First-principles data

LaSc2Mg (P4mm) / DFT (r2SCAN) / logarithmic derivative of the magnetic moment with respect to volume: 0.20 / bulk modulus B: 42.6 GPa
Zr2MnGa8 (P4/mmm) / DFT (r2SCAN) / logarithmic derivative of the magnetic moment with respect to volume: 1.79 / bulk modulus B: 99.5 GPa